{"formula": "W2MoO9", "sg": "Cmmm", "xc": "TPSS", "remark": "doubtful: it includes the strain energy of another functional's geometry", "energy of formation [eV per atom]": -1.96}
{"formula": "La4Si3O12", "sg": "R-3", "xc": "GGA-PBE", "energy of formation [eV per atom]": -3.06}